| Formula | System | Method | Remark | Segregation energy relative to a substitutional site in bulk NiSi (negative = favorable segregation) [eV] |
|---|---|---|---|---|
| Ag_Ni substitutional defect at the (110) twin boundary in MnP-type NiSi | on the Ni site under the strongest compression, 1 solute/0.68 nm² | DFT (r2SCAN) | not checked against measurements | 0.15 |